Computed values

We ran r2SCAN+rVV10 on the reaction Si-C + HCl → Si-Cl + H-C of one molecule with one Si-C bond in hydrogenated a-SiC containing 42 atom % H (Si40C44H60 supercell) (at one 1.95 Å bond picked as typical, with the attacked Si bonded to 1 H and 3 C, and the leaving C to 4 Si at angles of 108°, 109° and 110° to the bond, at the transition state) (remark: the glass is a bond-switching model; the highest of 2 saddles; a higher saddle may lie on the way) and found that its q_Bader(attacked Si) is 2.71 e, its Bader charge of the leaving carbon is -2.34 e, its Bader charge on the Cl atom of the molecule is -0.57 e and its atoms-in-molecules (AIM) net charge of the transferred hydrogen is 0.30 e.